Simulation summary

rev-vdW-DF2 predicts that Re_4 supported on β-Si3N4 (10-10) with 4.5 NH2 per nm² and 4.5 NH per nm² (putative global minimum, unreacted with the surface) (remark: the same calculation in r2SCAN+rVV10 missed its lab check; may include a change of the surface itself; rests on an intact structure that is metastable against reacting with the surface) has an Eb = [n E_adatom/slab − E_cluster/slab − (n − 1) E_slab]/n of 3.90 eV, a formation energy per metal atom (reference: bulk metal) of 3.60 eV, an energy released per atom on forming the adsorbed cluster from free gas-phase atoms (positive if exothermic) of 4.49 eV and a dissociation energy into adsorbed 2-atom and 2-atom clusters of 5.65 eV.
r2SCAN+rVV10 gives Zn 5-atom cluster on α-cristobalite SiO2(101) with 4.9 F per square nanometre (putative global minimum, unreacted with the surface) (remark: this method missed its lab check; a larger cell may hold a lower, longer shape) an Eb = [n E_adatom/slab − E_cluster/slab − (n − 1) E_slab]/n of 0.30 eV, an adatom detachment energy (one atom, final state an isolated adatom) of 0.33 eV, a formation energy per metal atom (reference: bulk metal) of 1.24 eV, an energy released per atom on forming the adsorbed cluster from free gas-phase atoms (positive if exothermic) of 0.44 eV and a dissociation energy into adsorbed 3-atom and 2-atom clusters of 1.05 eV.
PBEsol gives a cluster of 4 Bi atoms on the bare RuAl(110) surface (putative global minimum, unreacted with the surface) (remark: the same calculation in r2SCAN+rVV10 missed its lab check) an Eb = [n E_adatom/slab − E_cluster/slab − (n − 1) E_slab]/n of 0.10 eV, an adatom detachment energy (one atom, final state an isolated adatom) of 0.23 eV, an energy released per atom on forming the adsorbed cluster from free gas-phase atoms (positive if exothermic) of 4.30 eV and a dissociation energy into adsorbed 2-atom and 2-atom clusters of 0.18 eV.